Simulation summary

Q: What does r2SCAN+rVV10 give for one Ir atom on a perfect GaSe monolayer without a substrate (where it lands) (remark: this method missed its lab check)?
A: The distance of the atom from the monolayer mid-plane is 4.00 Å.

Q: What does r2SCAN+rVV10 give for one Y atom on free-standing monolayer 1H-MoS2 with two neighbouring empty S columns (where it lands) (remark: this method missed its lab check)?
A: The distance of the atom from the monolayer mid-plane is 2.39 Å.

Q: What does r2SCAN+rVV10 give for single Ir atom on unsupported graphene with a six-carbon pore, one hexagon in size, whose 6 pore-edge atoms are substituted by O (at the transition state for passing through)?
A: The distance of the atom from the monolayer mid-plane is 0.00 Å, the Bader partial charge of iridium is 0.08 e, the atomic moment of iridium by Hirshfeld analysis is 2.71 μB, the total magnetic moment is 3 μB, the shortest Ir–O interatomic distance is 2.82 Å and the deformation energy, E_def, of the 2D sheet is 0.02 eV.

Q: What does r2SCAN+rVV10 give for one V atom on free-standing single-layer h-BN with a tetravacancy (one N and its three neighbours) where O replaces each of the 6 rim atoms (at the transition state for passing through)?
A: The distance of the atom from the monolayer mid-plane is 0.39 Å, the Bader partial charge of vanadium is 0.63 e, the atomic moment of vanadium by Hirshfeld analysis is 3.40 μB, the total magnetic moment is 3 μB, the shortest V–O interatomic distance is 2.21 Å and the deformation energy, E_def, of the 2D sheet is 0.17 eV.

Q: What does r2SCAN+rVV10 give for one Ti adatom on freestanding perfect h-BN monolayer with the in-plane lattice expanded by 4% biaxially (at the transition state for passing through)?
A: The distance of the atom from the monolayer mid-plane is 0.66 Å, the Bader partial charge of titanium is 1.57 e, the atomic moment of titanium by Hirshfeld analysis is 1.04 μB, the total magnetic moment is 2 μB, the shortest Ti–N interatomic distance is 1.85 Å and the shortest Ti–B interatomic distance is 2.17 Å.

Q: What does r2SCAN+rVV10 give for isolated Al atom on substrate-free 1H-WSe2 single layer with a through-thickness Se divacancy, one Se atom missing from each face at the same lateral site (where it lands) (remark: this method missed its lab check)?
A: The distance of the atom from the monolayer mid-plane is 2.08 Å.

Q: What does r2SCAN+rVV10 give for one Al atom on free-standing monolayer 1H-MoS2 with two S vacancies, one in each face and as close as they can be, at 4% biaxial tension (where it lands) (remark: this method missed its lab check)?
A: The distance of the atom from the monolayer mid-plane is 1.41 Å.

Q: What does r2SCAN+rVV10 give for one Ni adatom on unsupported monolayer 1H-MoS2 with both S sites of one vertical column occupied by O (at the transition state for passing through)?
A: The distance of the atom from the monolayer mid-plane is 0.25 Å, the Bader partial charge of nickel is 0.28 e, the atomic moment of nickel by Hirshfeld analysis is 0.69 μB, the total magnetic moment is 2 μB, the shortest Ni–S interatomic distance is 2.14 Å and the shortest Ni–Mo interatomic distance is 2.30 Å.

Q: What does r2SCAN+rVV10 give for one In atom on free-standing graphene with a divacancy (at the transition state for passing through)?
A: The distance of the atom from the monolayer mid-plane is 1.51 Å, the Bader partial charge of indium is 0.78 e, the atomic moment of indium by Hirshfeld analysis is 0.27 μB, the total magnetic moment is 1 μB, the shortest In–C interatomic distance is 2.34 Å and the deformation energy, E_def, of the 2D sheet is 1.89 eV.

Task: estimate the r2SCAN+rVV10 result for single W atom on freestanding 1T-HfSe2 monolayer with two Se vacancies at nearest sites on opposite faces (at the transition state for passing through).
Answer: distance of the atom from the monolayer mid-plane 1.04 Å, Bader partial charge of tungsten -0.51 e, shortest W–Hf interatomic distance 2.47 Å, shortest W–Se interatomic distance 2.65 Å and deformation energy, E_def, of the 2D sheet 1.36 eV

Task: estimate the r2SCAN+rVV10 result for single Nb atom on freestanding pristine monolayer 1H-MoSe2 (at its deepest site) (remark: a lower state that displaces an atom of the sheet isn't counted).
Answer: distance of the atom from the monolayer mid-plane 0.39 Å, Bader partial charge of niobium 1.36 e, atomic moment of niobium by Hirshfeld analysis 0.13 μB, total magnetic moment 1 μB, shortest Nb–Se interatomic distance 2.52 Å and shortest Nb–Mo interatomic distance 2.54 Å

Q: What does r2SCAN+rVV10 give for one copper adatom on unsupported graphene with a 555–777 reconstructed divacancy (where it lands) (remark: this method missed its lab check)?
A: The distance of the atom from the monolayer mid-plane is 1.58 Å.